First-principles data

| formula | space group | case | theory | calculated direct gap E$_g$^dir [eV] | lab value |
|---|---|---|---|---|---|
| BaV$_2$O$_6$·H$_2$O | P2$_1$2$_1$2$_1$, #19 | - | r2SCAN+D3 | 3.55 | - |
| antifluorite K$_2$Te | - | - | LAK | 2.56 | - |
| CsLu$_7$Se$_{11}$ | Cmce, #64 | lattice parameters and atomic positions from r2SCAN+rVV10 | r2SCANh | 2.46 | - |
| Li(H2SeO3)(HSeO3) | Pc | on the r2SCAN structure | G₀W₀@PBE | 7.06 | optical gap 4.9 eV (single crystal, 298 K, approximate value, optical absorption edge) |